Simulation summary

* CaAu2Bi [Amm2]: r²SCAN lightness (L*) 86, CIE a* -4, CIE 1976 b* coordinate 7, CIELAB chroma C* 9
* Sr2AcPaSb4 [P2/m]: r2SCAN+rVV10 Ac 6d orbital occupancy per atom 2.1, Ac 5f orbital occupancy per atom 0.4, centroid of the occupied Ac 5f PDOS (E$_{VBM}$ = 0) -2.36 eV, Pa 6d orbital occupancy per atom 2.9, Pa 5f orbital occupancy per atom 1.6, centroid of the occupied Pa 5f PDOS (E$_{VBM}$ = 0) -0.91 eV
* Yb$_{2}$Pd$_{2}$In [P4/mbm, No. 127]: r²SCAN real part of the dielectric function at 633 nm -9.5, imaginary part of the dielectric function at 633 nm 16
* CaAu$_{2}$Ge$_{2}$ [I4/mmm, No. 139]: r²SCAN spectral width of the hyperbolic regime 0.44 eV, average interband ε₂ between 800 and 2500 nm 23
* V$_{2}$IrSi [Immm, No. 71], 193Ir Mössbauer parameters: r²SCAN iridium isomer shift referenced to metallic iridium 0.49 mm/s
* La$_{3}$MgAlS$_{7}$ [P6$_{3}$, No. 173]: r²SCAN Bader partial charge averaged over La sites 1.97 e, Bader partial charge averaged over Mg sites 1.69 e, Bader partial charge averaged over Al sites 2.35 e, Bader partial charge averaged over S sites -1.42 e
* CsTlPbBi2 [I-4m2]: r2SCAN+rVV10 average volume per atom 39 Å³/atom
* RbK(OH)Cl [P2$_{1}$/m, No. 11]: r²SCAN H 1s orbital occupancy per atom 0.3, centroid of the occupied H 1s PDOS (E$_{VBM}$ = 0) -3.77 eV, Cl 3p orbital occupancy per atom 5.8, centroid of the occupied Cl 3p PDOS (E$_{VBM}$ = 0) -1.55 eV